- Y2Au3Si in Pmm2: TPSS N(E) within ~0.2 eV of E_F 0.456 states/eV per atom
- UCoGa5 in P4/mmm, +1% uniaxial strain along [001]: r2SCAN meta-GGA N(E) within ~0.2 eV of E_F 0.489 states/eV per atom, elastic strain energy 0.891 meV per atom, applied uniaxial stress (σ > 0 for tension) 1.748 GPa
- TiMnFePt in Pmmm, +1.2% uniaxial strain parallel to [001]: MVS (remark: doubtful) N(E) within ~0.2 eV of E_F 0.526 states/eV per atom, avg. Fermi velocity v_F 2.992 10⁵ m/s, degree of spin polarisation around E_F -75.81 %, max. atomic spin moment m_s 3.463 μB
- B2 PdAl in Pm-3m, +1% uniaxial strain parallel to [111]: rMS-RPBEl N(E) within ~0.2 eV of E_F 0.313 states/eV per atom, avg. Fermi velocity v_F 10.54 10⁵ m/s, elastic strain energy 0.969 meV per atom, applied uniaxial stress (σ > 0 for tension) 2.244 GPa
- Pt2PdSi2 in P4/mbm: WC N(E) within ~0.2 eV of E_F 0.141 states/eV per atom
- IrTi4Al5 in P4/mmm: BEEF-vdW N(E) within ~0.2 eV of E_F 0.834 states/eV per atom
- MnB4 in Pnnm, +3% biaxial strain in the (100) plane: MS0 N(E) within ~0.2 eV of E_F 0.095 states/eV per atom, degree of spin polarisation around E_F -13.30 %, max. atomic spin moment m_s 0.671 μB
- Ag5Cd2 in P-1: r2SCAN meta-GGA N(E) within ~0.2 eV of E_F 0.281 states/eV per atom
- B1 zinc(II) selenide, at 8 GPa: r2SCAN meta-GGA N(E) within ~0.2 eV of E_F 0.248 states/eV per atom, avg. Fermi velocity v_F 4.485 10⁵ m/s
- MnPtNiSn in F-43m, at 4 GPa: WC N(E) within ~0.2 eV of E_F 0.595 states/eV per atom, avg. Fermi velocity v_F 4.992 10⁵ m/s, degree of spin polarisation around E_F -27.10 %, max. atomic spin moment m_s 3.501 μB
- ScZr5 in Cm, at 2 GPa: DFT-LDA N(E) within ~0.2 eV of E_F 0.801 states/eV per atom
- CaNi3Si2 in P6/mmm, +1% biaxial strain in the (10-10) plane: WC N(E) within ~0.2 eV of E_F 0.633 states/eV per atom